First-principles data

1. low-density a-InGaZnO₄ (ρ = 5.53 g/cm³), Ga atom (bonded to 5 O at 1.91 to 2.19 Å), defect-free, quenched sample 2: r2SCAN with semicore states (remark: such values missed their lab check; a learned potential made the glass) ⁷¹Ga quadrupolar coupling constant C_Q 10.5 MHz